{"compound": "LiTi2CO2", "space_group": "P-3m1", "method": "r2SCAN", "volume [Å³/atom]": 9.4}
{"compound": "Cu12Al4Ge3SiS20", "space_group": "P1", "method": "r2SCAN", "volume [Å³/atom]": 18.2}
{"compound": "PbAl2Te4", "space_group": "I422", "method": "r2SCAN+rVV10", "volume [Å³/atom]": 32.0}
{"compound": "Ag2CdGeTe4", "space_group": "I-42m", "method": "HSE06+D3", "volume [Å³/atom]": 30.6}
{"compound": "Cd4SbP3", "space_group": "Pc, monoclinic", "method": "r2SCAN", "volume [Å³/atom]": 23.4}
{"compound": "Ca3Zn2V3O12", "space_group": "I41/acd, tetragonal", "method": "r2SCAN+U", "volume [Å³/atom]": 12.0}
{"compound": "ZnGaSiAs3", "space_group": "Cm, monoclinic", "method": "r2SCAN", "volume [Å³/atom]": 21.9}
{"compound": "Co3RuGa4", "space_group": "I4/mmm, tetragonal", "method": "PBEsol", "volume [Å³/atom]": 12.0}